Simulation summary

DD-r2SCANH with spin-orbit coupling gives Al2Hg3Se6 (space group R3) a DD-r2SCANH minimum direct gap minus fundamental gap of 0.00 eV. DD-r2SCANH with spin-orbit coupling gives WAg2O4 (space group P-1) a DD-r2SCANH minimum direct gap minus fundamental gap of 0.08 eV. DD-r2SCANH with spin-orbit coupling predicts that KSbCl4 (space group P2/c) has a DD-r2SCANH minimum direct gap minus fundamental gap of 0.17 eV. DD-r2SCANH with spin-orbit coupling predicts that BiBO3 (space group P21/c) has a DD-r2SCANH minimum direct gap minus fundamental gap of 0.09 eV. DD-r2SCANH with spin-orbit coupling predicts that chalcopyrite CdSnP2 (space group I-42d) has a DD-r2SCANH minimum direct gap minus fundamental gap of 0.00 eV. DD-r2SCANH with spin-orbit coupling predicts that AgGeSiP3 (space group Cc) has a DD-r2SCANH minimum direct gap minus fundamental gap of 0.33 eV. DD-r2SCANH with spin-orbit coupling predicts that alpha-AgSbS2 (space group C2/c) has a DD-r2SCANH minimum direct gap minus fundamental gap of 0.17 eV. DD-r2SCANH with spin-orbit coupling gives HfZnF6 (space group Fm-3m) a DD-r2SCANH minimum direct gap minus fundamental gap of 0.58 eV. DD-r2SCANH with spin-orbit coupling predicts that 2H-AlAuO2 has a DD-r2SCANH minimum direct gap minus fundamental gap of 0.78 eV. DD-r2SCANH with spin-orbit coupling gives Ca3SbBO3 (space group P63/mmc) a DD-r2SCANH minimum direct gap minus fundamental gap of 0.42 eV. DD-r2SCANH gives OsEr4Br4 (space group C2/c) (remark: 4f levels left out) a DD-r2SCANH minimum direct gap minus fundamental gap of 0.01 eV.